First-principles data

With GGA-PBEsol, we obtain for BaMgAu2Zn2 (P-3m1) (remark: doubtful) a Drude plasma frequency for light polarized along c of 2.723 eV and a ρλ figure of merit for c-axis transport of 34.66 10⁻¹⁶ Ω m². Calculations on Ti4RhCu (P4/mmm) with r²SCAN (remark: doubtful) yield a Drude plasma frequency for light polarized along c of 2.222 eV. With GGA-PBEsol, we obtain for MgYAlGe2 (P3m1) (remark: doubtful) a Drude plasma frequency for light polarized along c of 2.082 eV and a ρλ figure of merit for c-axis transport of 75.07 10⁻¹⁶ Ω m². Calculations on WMoPt2 (P4/mmm) with GGA-PBEsol yield a Drude plasma frequency for light polarized along c of 5.505 eV, a direction-averaged ρλ of 10.22 10⁻¹⁶ Ω m², a ρλ figure of merit for basal-plane transport of 10.63 10⁻¹⁶ Ω m², a ρλ figure of merit for c-axis transport of 9.484 10⁻¹⁶ Ω m², an energy relative to the Pmm2 phase of 65.01 meV per atom and a ν (Hill average) of 0.279.